HfZr2N4 [Cmcm, no. 63] was studied in r2SCAN with independent particles and HSE06's gap, where its ε∞ (IPA) equals 9.96, its theoretical maximum solar cell efficiency for a film 500 nm thick equals 12.7 % and its abs. coeff. (589 nm) equals 19.63 per μm.
Within r2SCAN+U with independent particles and r2SCAN+U's gap, AlVO3 [R-3] is found to have an ε∞ (IPA) of 4.69, an abs. coeff. (589 nm) of 6.10 per μm and a theoretical maximum solar cell efficiency for a film 50 nm thick of 8.2 %.
Within r2SCAN+U with independent particles and r2SCAN+U's gap, K2Cu3Ge5O14 [P-1] is found to have an ε∞ (IPA) of 3.42 and an abs. coeff. (589 nm) of 0.00 per μm.